Calculated properties

orthorhombic W2NbTaSe8 (space group Pmm2), As_Se defect (site 3 of 4), sublattice concentration 1/16
functional: r2SCAN+rVV10
density of states within about 0.4 eV of the Fermi level: 0.345 states/eV per atom

rock-salt CaTe (space group Fm-3m), (110) surface, 8.9 Å film
functional: DFT (LDA)
ionization energy: 4.6 eV

monoclinic Ga2Al4PAs2Sb3 (space group Pm)
functional: DFT (PBE)
formation energy: -0.3 eV/atom

orthorhombic Ti2GeO6 (space group C222)
functional: GW (G0W0@PBE)
calculated band gap: 6.3 eV